DFT results

ωB97M-V//ωB97X-D3(BJ) gives the post-reactive complex in the gas-phase reaction of Ir(CH2CHCH2)(CO)3 with HCl to give IrCl(CO)3 and CH3CHCH2 (2S+1 = 1) (remark: not checked against measurements) an enthalpy relative to the separated reactants at 298 K of -94.9 kJ mol⁻¹.